Simulation summary

## CaBe2Ge2-type ThNi2P2
optB86b-vdW results
remark: doubtful: it includes the strain energy of another functional's geometry
ΔH_f: -1.1 eV/atom

## lanthana (space group #164), neutral interstitial La, -1% biaxial strain in the (0001) plane, 30-atom supercell
PBEsol results
remark: doubtful: the moment doesn't fit the electron count, so bands are partly filled on this k-mesh
calculated largest spacing between adjacent energy levels near the Fermi level: 3.008 eV
calculated energy gap between occupied and unoccupied states: 0.000 eV
measured: undoped La2O3 (P-3m1): band gap = 6.0 eV (indirect, approximate)

## TaSiC2 (space group #156), neutral Si-on-Ta antisite defect (site 2 of 2), supercell of 32 atoms
PBE results
electronic DOS in a window of about ±0.4 eV centered on the Fermi energy: 0.305 states/eV per atom

## Ba2SnPbS4 (space group #4)
PBEsol results
remark: doubtful: it includes the strain energy of another functional's geometry
formation energy referenced to the P21/c phases of BaSnS2 and BaPbS2: 1.711 meV atom⁻¹

## quartz (silicon dioxide) (space group #154), (0001) facet, thickness t = 9.1 Å
HSE06@PBE results
VBM depth below vacuum: 9.7 eV
measured: SiO2 (amorphous): ionisation energy = 9.4 eV

## PtSeS, 2D form
GFN1-xTB (tight binding) results
remark: doubtful: the cell and its end members may not have kept one structure
mixing enthalpy ΔH_mix with respect to PtS2 and PtSe2 in the same 2D structure: -13.82 meV atom⁻¹

## Cs2AgInCl6 double perovskite (space group Fm-3m), Ge substituting for In, 1 in 4
PBE results
calculated largest spacing between adjacent energy levels near the Fermi level: 1.142 eV
calculated energy gap between occupied and unoccupied states: 0.000 eV

## SnGe2Si3N8 (space group Pm)
PBEsol results
formation energy referenced to the Pm phases of Sn3Si3N8 and Ge3Si3N8: 32.53 meV atom⁻¹

## TiVO4 (space group #65), (010) facet, thickness t = 9.8 Å
RPBE results
workfunction: 5.1 eV

## BaCdPF (space group #129), (100) facet, thickness t = 8.6 Å
HSE06@PBE results
calculated energy band gap: 1.8 eV

## calcium metavanadate (space group #12)
PBE results
ΔH_f: -2.6 eV/atom
measured: formation enthalpy = -2335.5 kJ/mol, or -2.6895 eV/atom (298 K)

## Ge3C (space group #115)
r2SCAN results
calculated energy band gap: 0.0 eV